1. amorphous In-Ga-Zn oxide (In:Ga:Zn = 1:3:2), O atom (bonded to 1 In and 2 Ga at 1.84 to 2.17 Å), defect-free, quenched sample 7: r²SCAN (remark: such values missed their lab check; a learned potential made the glass) ¹⁷O quadrupolar coupling constant C_Q 5.26 MHz, quadrupolar asymmetry parameter η_Q 0.10
2. GaInZnO₄ (R3m, no. 160), F(O), 1 × 10²⁰ cm⁻³ defects of charge +1 on oxygen sites surrounded by 1 Ga and 3 Zn, ordered structural model, phonon scattering by carriers ignored: r2SCAN + T-matrix and Boltzmann transport (remark: this method missed its lab check on dopants that give free carriers; the defect's scattering is probably a little low; the real, disordered material conducts heat much less well) average inverse phonon lifetime due to defects at 0.5 THz 0.013 ns⁻¹, average inverse phonon lifetime due to defects at 1 THz 0.29 ns⁻¹, average inverse phonon lifetime due to defects at 1.5 THz 2.9 ns⁻¹, average inverse phonon lifetime due to defects at 2 THz 45 ns⁻¹, average inverse phonon lifetime due to defects at 3 THz 34 ns⁻¹, average inverse phonon lifetime due to defects at 4 THz 39 ns⁻¹